Simulation summary

amorphous InGaZnO₄, Zn atom (bonded to 4 O; 3.38 Å from the defect) at an O vacancy (charge +2; the missing O was bonded to 2 Ga and 1 Zn; nearest metals Ga at 2.1 Å, Zn at 2.2 Å, Ga at 2.6 Å, Zn at 3.0 Å and In at 3.2 Å) / LAK on r2SCAN geometries (remark: such values missed their lab check; a learned potential made the glass) / C_Q(⁶⁷Zn): 29.9 MHz
HCN* → CN* + H* on Ru(0001) / RPBE//rev-vdW-DF2 / forward activation barrier from the adsorbed reactant: 0.68 eV / transition-state energy referenced to the vapour-phase reactant: -0.54 eV
dissociative electron attachment to gas-phase NHF₂ yielding NF₂⁻ + H / r2SCAN-D4//ωB97X-D3(BJ) (remark: not checked against measurements) / thermochemical threshold at 0 K: 2.03 eV
gas-phase dissociative ionization e⁻ + Zr(allyl)Cl3 → Zr(allyl)Cl2 + Cl⁺ + 2 e⁻ / B2GP-PLYP-D3(BJ)//ωB97X-D3(BJ) (remark: not checked against measurements) / thermochemical threshold at 0 K: 17.37 eV
CHCHCCCH adsorbed at the (011) face of IrSi with Si termination (axis convention b < a < c) / r2SCAN+rVV10//rev-vdW-DF2 (remark: the same calculation in rev-vdW-DF2 missed its lab check) / reaction energy of formation from gaseous CH₄ and gaseous H₂: 6.74 eV
ScF₃(100) (6-fold coordinated site), reaction Sc(CH3)* + F* + Al(CH3)3(g) → Sc(CH3)2* + AlF(CH3)2(g) at a top Sc atom (originally bonded to 6 F), in-plane supercell area: 1.62 nm2 / RPBE//r2SCAN+rVV10 (remark: not checked against measurements) / ligand uptake energy (negative = exothermic): 1.29 eV
Σ9 (110) twist grain boundary in fcc Rh / PBEsol + Landauer transport (remark: the same calculation in r2SCAN missed its lab check) / resistance-area product: 0.420 fΩ m² / electron reflection coefficient R (mean): 49.1 % / area-normalised Landauer conductance, G/A: 1.170 ×10¹⁵ S/m²
(101̄0) surface of AlN with one NH₂ group bonded to each outermost aluminum and one hydrogen atom to each outermost nitrogen, band of the Al-N stretch of NH2 bonded to Al (mixed with the motion of the slab's own bonds; 2 modes per cell) at the reacting site before the step N-H* + HfCl4 → N-HfCl3* + HCl, slab model with a cell area of 0.9 nm² / DFT-PBEsol / average bond length for the stretching mode: 1.843 Å